| crystal | symmetry | case | method | remark | result |
|---|---|---|---|---|---|
| the reaction CH3C* → CH3* + C* on Ni(111) | - | - | harmonic transition-state theory on optB88-vdW//rev-vdW-DF2 | the same calculation in rev-vdW-DF2 missed its lab check on barriers | log₁₀ of the forward rate constant kf (s⁻¹) at 200 °C -7.2; log₁₀ of the forward rate constant kf (s⁻¹) at 300 °C -3.7; log₁₀ of the forward rate constant kf (s⁻¹) at 400 °C -1.1; log10 of the backward rate constant in site⁻¹ s⁻¹ at 300 °C and unit coverages 5.5 |
| the reaction Rh(EtCp)(chd)* + O* → Rh(cyclo[C(CHCH3)CHCHCHCH])(chd)* + OH* on Rh(111) | - | chd: 1,3-cyclohexadiene | rev-vdW-DF2 | - | r(C···H) of the scissile bond in the transition structure 1.47 Å; d(H–O) at the transition state for the incipient bond 1.12 Å; TS imaginary mode frequency with a frozen slab (absolute value) 784 cm^-1; net adsorbate charge at the transition state from Bader analysis -0.45 e; change in forward activation energy on including zero-point energy -0.15 eV |
| CH3NCH2O(a) → CH3NCH2(a) + O(a) on the Cu(111) facet | - | - | harmonic transition-state theory on r2SCAN+rVV10//rev-vdW-DF2 | the same calculation in rev-vdW-DF2 missed its lab check on barriers | log₁₀ of the forward rate constant kf (s⁻¹) at 200 °C 6.7; log₁₀ of the forward rate constant kf (s⁻¹) at 300 °C 7.9; log₁₀ of the forward rate constant kf (s⁻¹) at 400 °C 8.8; log10 of the backward rate constant in site⁻¹ s⁻¹ at 300 °C and unit coverages 8.6 |
| stepped Si(001)-2x1:H surface, SB steps, rebonded edge structure | - | reaction Si3H8(g) + H* → Si2H5* + SiH4(g) (exchange with a surface group; the molecule's Si atom gives one of its own H atoms to the leaving group, and takes the surface's) at a surface Si atom that is rebonded to a step, surface cell area 4.73 nm² | transition-state theory on ωB97M-V//r2SCAN+rVV10 | not checked against measurements | log10 r (r in s⁻¹ per free site), from the gas phase at 1 Torr and 400 °C -7.8; log10 r (r in s⁻¹ per free site), from the gas phase at 1 Torr and 600 °C -5.7; log10 r (r in s⁻¹ per free site), from the gas phase at 1 Torr and 800 °C -4.3; log10 r (r in s⁻¹ per free site), from the gas phase at 1 Torr and 1000 °C -3.3; log k (base 10, s⁻¹) referenced to the adsorbed state, T = 400 °C -0.5; log k (base 10, s⁻¹) referenced to the adsorbed state, T = 600 °C 2.4 |
| HNMe2 adsorbed on TiN(111), with a full layer of O in the places of the next N | - | coverage 1.08 per nm², intact | r2SCAN+rVV10 | not checked against measurements; an idealized termination; a bond of the surface opens | energy of adsorption, negative when adsorption is favorable -1.08 eV |
| a parallel bilayer of WSe2 in AbA BcB stacking | - | sites lettered from the bottom, anions in capitals | r2SCAN+rVV10 | not checked against measurements | VBM at Γ relative to the vacuum level above -5.249 eV; projected weight of the highest-energy valence band state on layer 1 from the bottom 47 %; projected weight of the highest-energy valence band state on layer 2 from the bottom 53 %; K-valley conduction band edge Ec relative to the vacuum level on the upper side -3.701 eV; CBM weight on layer 1 from the bottom 100 %; CBM weight on layer 2 from the bottom 0.00 % |
| one W atom on free-standing monolayer 1T-TiS2 with one S vacancy in the upper face | - | - | RPBE on r2SCAN+rVV10 geometries | the same calculation in r2SCAN+rVV10 missed its lab check; a lower path may be missing; the highest hop lies on one face, not in the crossing | ΔETS for atom permeation, referenced to the gas-phase atom -3.55 eV; energy relative to an adatom on the pristine sheet at the transition state for passing through 1.51 eV |
| the aqueous cleavage of the Si-N bond of Si(OH)-NH at a corner of the cage Si4(NH)6, whose other corners bear H (a cluster model of silicon nitride) by water (helped by H3PO4) | - | 3 further explicit waters, etchant at 1 mol/L, an alternative to the lowest path found, associative path | PBE0-D3(BJ)/SMD//B3LYP-D4 | this method missed its lab check; ωB97M-V's Si-N barriers are far below those from measured etch rates | ΔG‡(25 °C, largest rise from reactants or any earlier minimum) 40.6 kJ mol⁻¹ |
| the gas-phase dissociative ionization e⁻ + IrF(CO) → Ir(CO) + F⁺ + 2 e⁻ | - | - | PBE0-D3(BJ)//ωB97X-D3(BJ) | not checked against measurements | thermochemical reaction threshold ΔE(0 K) 21.61 eV |
| silylation channel of the gas-phase Si(OCH3)4 + SiH4 reaction leading to CH3OSi(OCH3)(SiH3)OCH3 + CH3OH | - | - | PW6B95-D3(BJ)//ωB97X-D3(BJ) | not checked against measurements | 298 K reaction enthalpy 131.3 kJ mol⁻¹ |
| NH2- and NH-covered beta-phase Si3N4(0001) (6.0 and 6.0 per nm², respectively) | - | surface N atom (bonded to Si, and to Mo of the adsorbate; accepting an H bond from N; level with the adsorbate-free surface's top heavy atom) beside the adsorbed product of the step N-H* + MoCl5 → N-MoCl4* + HCl, adsorbate coverage of 0.67 per nm² | PBEsol ΔSCF on r2SCAN+rVV10 geometries | its lab check passed, but had no case like this; the product may have lower forms | N 1s XPS binding energy referred to the vacuum level of the surface before adsorption and calibrated to a single measured peak 401.24 eV; N 1s core-level shift with respect to the substrate line 0.69 eV |
| Pd-doped Σ3 (111)[1-10] symmetric tilt grain boundary in bcc Mo | - | solute coverage of one atom per 0.69 nm² | r2SCAN meta-GGA | not checked against measurements | free-surface segregation energy, ΔE_seg^FS, relative to substitutional solute in bulk Mo, with the solute where cleavage leaves it (negative = segregation favored) -1.58 eV |
| e + SnF3I → F + SnF2I+ + 2e (dissociative ionization, gas phase) | - | - | PBE0-D3(BJ)//ωB97X-D3(BJ) | not checked against measurements | thermochemical reaction threshold ΔE(0 K) 13.33 eV |
| gas-phase reaction ZrH(OMe)3 → ZrH(OMe)2 + OMe | - | - | PBE0-D3(BJ) | not checked against measurements | bond dissociation enthalpy, ΔH_298 476.8 kJ mol⁻¹; entropy of reaction at 298 K and 1 bar 175 J/(mol K) |
| HfO4Zr | Pc | Ge_Hf center, polar orthorhombic phase, alternating Hf/Zr (001) layers, charge state -1, S = 1/2, approximately C1 symmetry | HSE06 hybrid DFT | this charge is never the stable one | total spin population on the Ge atoms 0.47 electrons; total spin population on the Hf atoms 0.02 electrons; total spin population on the O atoms 0.47 electrons; total spin population on the Zr atoms 0.03 electrons |
| clean Ir(111) | - | reaction Si2H6 → SiH3* + SiH3* (dissociative adsorption), surface cell area 1.02 nm² | RPBE//r2SCAN+rVV10 | not checked against measurements; other bonds change too | reaction energy relative to the separated reactants -3.40 eV |
| amorphous mixed oxide of indium, gallium and zinc in the atomic proportions 4:1:1 | - | O atom (of a hydroxyl; neighbours In at 2.13 Å (which has 5 O), In at 2.25 Å (6 O), In at 2.53 Å (6 O); H at 0.978 Å; 0.98 Å from the defect) at interstitial H (charge +1; as a hydroxyl; nearest metals In at 2.4 Å, In at 2.6 Å, In at 2.7 Å, Zn at 2.7 Å and In at 3.1 Å) | LAK on r2SCAN geometries | such values missed their lab check; a learned potential made the glass | nuclear quadrupole coupling constant C_Q of ¹⁷O -5.41 MHz; EFG asymmetry parameter η 0.33 |
| t-phase Hf0.5Zr0.5O2 (P42/nmc) with 18.8% Nd (cation-site basis) and 4.69% compensating O vacancies (O-site basis) | - | fully relaxed Hf13Zr13Nd6O61 supercell, one special quasi-random structure | r2SCAN+rVV10 | not checked against measurements; the tetragonal cell is distorted, and is tetragonal only on average; nearer to cubic than to tetragonal; 4f levels left out | theoretical VBM–CBM gap (counting any defect levels) 4.16 eV |
| N_O at the 180° domain wall on (100) in polar orthorhombic Hf0.5Zr0.5O2 (space group Pca2_1) | - | cations ordered in alternating (001) layers, wall conserving the tetragonal pattern and polar-layer registry, q = -1 defect on a 4-coordinate O site, (0.25, 0.25, 0.25) in the paraelectric parent cell, one per 51 Å² of wall, switching path with O inside its cation tetrahedron throughout | LDA on r2SCAN+rVV10 geometries | not checked against measurements; depends on the cell's width | pristine-wall migration barrier for the same area of wall 0.293 eV |
| Ca and Hf co-doped wurtzite Al0.75Sc0.25N (2.08% and 2.08% of cation sites, respectively) | - | zero external stress, random alloy modelled by one Al34Sc12HfCaN48 SQS, no domain walls | HSE06 hybrid DFT | not checked against measurements | e33 2.25 C/m²; e31 -0.69 C/m²; e15 -0.29 C/m²; clamped-film piezoelectric coefficient e31,f -1.90 C/m² |
| clean Ru(0001) | - | ordered monolayer of the sulfonic acid C12H26O3S (R-SO3H → RSO3* + ½ H2, R = dodecyl), packing density 3.97 molecules/nm², 1 per supercell | optB88-vdW on rev-vdW-DF2 geometries | not checked against measurements | ΔE_rxn per molecule (vs uncoated surface + gas, negative if favourable) -3.17 eV |
| gaseous LuCl2 | - | name: lutetium dichloride | ωB97M-V//ωB97X-D3(BJ) | - | Lu 6s contribution to the hole orbital after ionisation without geometry relaxation 68 %; Lu 5d contribution to the hole orbital after ionisation without geometry relaxation 13 %; weight of the vertical-ionisation hole orbital outside the span of the occupied free-atom shells 14 %; √⟨r²⟩ of the orbital emptied upon vertical ionization 1.9 Å |
| interstitial F in amorphous In-Ga-Zn oxide (In:Ga:Zn = 3:1:2) | - | at a site where it rests at charge -1 as a fluoride ion, with F bonded to Ga at 1.99 Å, In at 2.28 Å, Fermi level at the conduction band minimum, against ½F2 | r2SCAN meta-GGA | a learned potential made the glass; not checked against measurements; one site in one model | formation energy at charge -1 -2.90 eV |
| Si30C10O55H30 supercell representing OSG (SiCOH) with 1 terminal methyl per 3 Si | - | reaction Si-O + HF → Si-F + H-O of one molecule with one Si-O bond, product structure from scission of a representative 1.61 Å bond in a 132° Si–O–Si bridge, target Si originally bound to 4 O, departing O to 2 Si | r2SCAN+rVV10 | the glass is a bond-switching model | Si(attacked)–O(leaving) distance 2.14 Å; Si–F_mol distance at the attacked Si 1.61 Å; r(F_mol···H_transferred) 3.18 Å; O···H distance (leaving atom to transferred atom) 0.98 Å |
| the gas-phase dissociative ionization e⁻ + Ru(EtCp)(CO) → Ru(EtCp)⁺ + CO + 2 e⁻ | - | - | PBE0-D3(BJ)//ωB97X-D3(BJ) | not checked against measurements | thermochemical reaction threshold ΔE(0 K) 8.07 eV |
| trigonal Te | P3_121 | Cu_i center, chemical potentials referenced to the elemental phases | rev-vdW-DF2 with HSE06 band edges | an unsure finite-size correction; a lower state may be missing; not checked against measurements | formation energy ΔEf with the Fermi level at the center of the bandgap 0.63 eV; preferred defect charge q with the electron chemical potential at mid-gap 1 e |
| CO2(a) → CO(a) + O(a) on the W(110) facet | - | - | rev-vdW-DF2 | - | r(C···O) of the scissile bond in the transition structure 1.69 Å; TS imaginary mode frequency with a frozen slab (absolute value) 376 cm^-1; net adsorbate charge at the transition state from Bader analysis -1.53 e; change in forward activation energy on including zero-point energy -0.04 eV |
| nitrogen substituting for oxygen in amorphous InGaZnO4 generated with a cooling rate of 270 K/ps | - | O site with d(O–Ga) = 1.83 Å, d(O–Zn) = 2.02 Å and d(O–In) = 2.14, 2.21 Å in the defect-free cell, εF at CBM, μ = ½E(N2) and ½E(O2) | HISS | a learned potential made the glass; not checked against measurements, and a related check on crystals missed; one site in one model | formation energy at charge +1 7.00 eV; formation energy at charge -1 3.63 eV |
| ZnF2(110) surface | - | reaction Zn(NH3)* + 2 F* → Zn vacancy + ZnF2(NH3)(g) at a top Zn atom (originally bonded to 5 F), surface unit cell of 1.65 nm² | ωB97M-V//r2SCAN+rVV10 | not checked against measurements | etch product desorption energy 4.47 eV |
| gas-phase DEA reaction SeHF + e⁻ → SeF + H⁻ | - | - | CCSD(T)//ωB97X-D3(BJ) | not checked against measurements | thermochemical reaction threshold ΔE(0 K) 2.35 eV |
| amorphous mixed oxide of indium, gallium and zinc in the atomic proportions 4:2:3 | - | O atom (bonded to 2 In and 1 Ga; 2.48 Å from the defect) at interstitial H (charge -1; as H on metal; nearest metals In at 1.8 Å, In at 2.1 Å, Zn at 2.5 Å, Ga at 2.5 Å and Zn at 3.2 Å) | r2SCAN meta-GGA | such values missed their lab check; a learned potential made the glass; usually not the lowest form at this charge | nuclear quadrupole coupling constant C_Q of ¹⁷O 4.76 MHz; EFG asymmetry parameter η 0.34 |
| polar orthorhombic ZrO2 (space group 29) with a cation-site Ge fraction of 6.25% | - | (001) layer strained biaxially by +2%, random alloy modelled by a single Zr30Ge2O64 SQS, no domain walls, long axis as 1 and polarization direction as 3, fluorite taken as the nonpolar reference | DFT-LDA | not checked against measurements | effective piezoelectric coefficient d33,f of a clamped film along the film normal -6.82 pm/V |